First-principles data

C12N2Br2F8 (30-2) surface (P21/c)
functional: r2SCAN+D4
surface energy: 0.1 J/m2

half-Heusler LiMgSb (211) surface
functional: r2SCAN+rVV10
surface energy: 0.8 J/m2

ZnFeRhO4 (Imma), (103) surface
functional: r2SCAN+U
remark: may be polar
surface energy: 1.6 J/m2

LaPt2Si (110) surface (Cmcm)
functional: r²SCAN
surface energy: 1.2 J/m2

HgSnBi2 (P4/mmm), (001) surface
functional: r2SCAN+rVV10
surface energy: 0.4 J/m2

NbNi4As2 (101) surface (P42/mnm), spin-restricted
functional: r²SCAN
surface energy: 1.5 J/m2

CuAsTe (201) surface (Pnma)
functional: r2SCAN+rVV10
remark: perhaps lowered by a distortion
surface energy: 0.5 J/m2

ordered Hg0.25Zn0.75Te (010) surface (Pmn21)
functional: r²SCAN
surface energy: 0.2 J/m2